MACE-MPA-0 (machine-learned potential) gives rhombohedral Zr2SnB (R-3m) a formation energy from the elements of -0.56 eV atom⁻¹. TASK predicts that trigonal HfMo2S8 (P-3m1) has a theoretical smallest valence-to-conduction band gap at the same k-point of 1.100 eV.